## Ca$_{2}$La$_{2}$Zn [Cmcm]
BLYP results
theoretical energy gap: 0.00 eV

## ordered PbS$_{0.8}$Se$_{0.2}$ [I4/mmm]
HSE06 results
theoretical energy gap: 0.77 eV